{"formula": "α-cristobalite SiO2(101) slab bearing 4.9 single silanols (≡Si-OH) per square nanometer of surface", "case": "those unreacted O-H bonds that were held in place (5 per cell) around the step O-H* + Hf(MeCp)2Me(OMe) → O-Hf(MeCp)2Me* + MeOH, in-plane cell area of 1.6 nm²", "xc": "finite-field PBEsol", "remark": "not checked against measurements; the product may have lower forms; each bond is taken as a local mode", "sum of the infrared intensities of their stretching vibrations after the step, for light polarized along the surface normal [km/mol]": 62}
{"formula": "H/Ge(100)-(2×1) at 1 ML coverage (one H on each dimerized Ge)", "case": "those unreacted Ge-H bonds that were held in place (4 per cell) around the step Ge-H* + Hf(NMe2)4 → Ge-Hf(NMe2)3* + HNMe2, in-plane cell area of 1.3 nm²", "xc": "finite-field PBEsol", "remark": "not checked against measurements; the product may have lower forms; each bond is taken as a local mode", "sum of the infrared intensities of their stretching vibrations after the step, for light polarized along the surface normal [km/mol]": 71}
{"formula": "β-Si3N4(10-10) with 4.5 NH2 and 4.5 NH per nm²", "case": "those unreacted N-H bonds that were held in place (14 per cell) around the step N-H* + SiMe3(NMe2) → N-SiMe3* + HNMe2, 1.3 nm² cell", "xc": "finite-field PBEsol", "remark": "not checked against measurements; the product may have lower forms; each bond is taken as a local mode", "sum of the infrared intensities of their stretching vibrations after the step, for light polarized along the surface normal [km/mol]": 32}